Crystal; Symmetry; Case; Functional; Remark; Result
ZrFeSb; P63mc; (11-20) surface plane, 10.8 Å thick film; PET-OMat-S (machine-learned potential); -; surface energy 1.38 J/m²
MoCo2Al; P4/mmm; -; PET-OMat-S (machine-learned potential); -; "shear modulus (Hill average) 121.4 GPa; Young's modulus (Hill average) 304.6 GPa; elastic constant C11 369.6 GPa; elastic constant C12 103.6 GPa; elastic constant C13 155.0 GPa; elastic constant C33 296.1 GPa"
VSn3SSe7; Pm; 2D form, layer count 1; DFT (LDA); doubtful; work function 5.77 eV
Sc3HfC2S2; P3m1; (11-20) surface plane, 6.8 Å thick film; HISS; -; density of states within about 0.2 eV of the Fermi level 0.212 states/eV per atom